Calculated properties

1. Ga3 Ir1 Ti2 [R-3m, #166]: PET-OMat-S (machine-learned potential) formation energy from the elements -0.47 eV atom⁻¹
2. rock-salt CdS [Fm-3m, #225], ε_biax = +3.6% in the (111) plane: PET-MAD-S 1.6 (machine-learned potential) energy relative to the unstrained structure 21.01 meV/atom, average in-plane normal stress (+ tensile, − compressive) 4.453 GPa
3. BaRh3Sn2 [P6/mmm], -1% biaxial strain in the (11-20) plane: r2SCAN out-of-plane strain ε⊥ for the (11-20) orientation 0.882 %
4. CsRbNiC2 [P-6m2]: PBEsol G_VRH 14.48 GPa, Hill Young's modulus EH 38.20 GPa, isotropic Poisson ratio (VRH) 0.319